Formula  Symmetry  Theory  Formation energy [eV/atom]
Zn3MoO5  P3  DFT (r2SCAN)  -1.75
YFeAl  Pnma  DFT (r2SCAN)  -0.20